Calculated properties

monoclinic KCl2 (space group C2/m) was studied in r²SCAN+D3(BJ), where its closest interatomic contact involving potassium equals 3.084 angstrom. Within r²SCAN+D3(BJ), TiPtTe4 (space group P2/m) is found to have an electronic DOS in a window of about ±0.2 eV centered on the Fermi energy of 0.516 states/eV per atom. Within PET-OMat-S (machine-learned potential), monoclinic MgCu2In2S5 (space group Cm) is found to have a mean atomic volume of 22.2 Å³ per atom. Within DFT (PBEsol), monoclinic Mn3IrRhSe8 (space group Cm) (pressure: 2 GPa) (remark: not the ground state) is found to have a theoretical bandgap of 0.00 eV.